Simulation summary

- ordered Ge2.5Si1.5C in Imm2, (010) surface, t_film = 3.6 Å: r2SCAN+SOC (remark: doubtful) density of states within about 0.2 eV of the Fermi energy 0.256 states/eV per atom
- U2Pt2In in P42/mnm, (100) surface, t_film = 11.1 Å: r2SCAN meta-GGA (remark: doubtful: it includes the strain energy of another functional's geometry) γ_surf 1.5 J/m2
- pilsenite (Bi4Te3) in R-3m, Au replacing Bi (AuBi) (6-fold site), 1 out of 16: HSE06 hybrid DFT substitution energy E_sub 0.8 eV
- PdCo2NiGe2 in P3m1, (11-20) surface, t_film = 8.0 Å: HSE06 hybrid DFT (remark: doubtful) work function Φ 4.8 eV